DFT results

When a neutral Te-site vacancy (VTe) in Ge3SSeTe (P3m1, #156) (24-site supercell, all Δμ = 0 relative to the elemental phases) is calculated with DFT (r2SCAN) (remark: doubtful: it includes the strain energy of another functional's geometry), the E_f is 1.62 eV.

When an atomically thin sheet of CdCl2 (P-4m2, #115) (layer count 4) is calculated with PBE+D3(BJ), the mean nearest-neighbour (NN) spacing is 2.497 angstrom.

When a neutral Ag-on-Y antisite defect (AgY) in YAg4In (F-43m, #216) (periodic cell with 24 atoms) is calculated with DFT-LDA, the density of states within about 0.4 eV of the Fermi energy is 0.332 states/eV per atom.

We ran DFT (PBEsol) on a neutral In-site vacancy (VIn) (site 1 of 3) in ordered In1.5Al0.5O3 (R3, #146) (40-site supercell, all Δμ = 0 relative to the elemental phases) and found that its E_f is 8.40 eV.

We ran DFT (PBE) on NiCu4Al5 (Cm, #8) and found that its density of states within about 0.2 eV of the Fermi energy is 0.241 states/eV per atom.

When In4GaAs4Sb (R3m, #160) is calculated with PET-OMAD-S (machine-learned potential), the bulk elastic modulus is 53 GPa.

When As substituting for Sn (AsSn) (site 2 of 2) in ordered Sn0.2Ge0.8 (Cm, #8) (1/6 substitution) is calculated with DFT (PBE), the density of states within about 0.4 eV of the Fermi energy is 0.132 states/eV per atom.

We ran MACE-MPA-0 (machine-learned potential) on YMn6Sn2Ge4 (P-6m2, #187) and found that its bulk elastic modulus is 85 GPa.

We ran DFT (PBEsol) on ordered LaIn0.5Ga5.5 (Cm, #8) and found that its formation enthalpy is -0.39 eV per atom.

We ran DFT (PBEsol) on a neutral Mo-site vacancy (VMo) in C11b MoSi2 (periodic cell with 27 atoms) and found that its density of states within about 0.4 eV of the Fermi energy is 0.141 states/eV per atom.

When the (100) surface of ordered Hf0.8Ti0.2C (C2/m, #12) (film thickness 18.6 Å) is calculated with PET-MAD-S 1.6 (machine-learned potential), the surface energy σ is 4.22 J/m2.

We ran r²SCAN+D3(BJ) on TaMoS3Te (P3m1, #156) and found that its lattice constant a is 3.335 angstrom and its unit-cell parameter c is 12.62 angstrom.

When the (0001) surface of Li2AgP (P63/mmc, #194) (film thickness 15.2 Å) is calculated with DFT (PBEsol), the density of states within about 0.2 eV of the Fermi energy is 0.079 states/eV per atom.

We ran PBE+D3(BJ) on ordered Hf0.5Zr0.5S3 (Pm, #6) and found that its mean separation ⟨d⟩ between hafnium and its 8 closest neighbors is 2.609 angstrom and its mean separation ⟨d⟩ between zirconium and its 8 closest neighbors is 2.622 angstrom.

When an atomically thin sheet of ordered W0.5Mo0.5Se2 (C2/m, #12) (number of layers: 1) is calculated with DFT (r2SCAN), the electron affinity is 3.83 eV.

We ran DFT (PBE) on the (100) surface of KIn2Ga2 (I4/mmm, #139) (film thickness 11.5 Å) (remark: doubtful) and found that its density of states within about 0.2 eV of the Fermi energy is 0.438 states/eV per atom.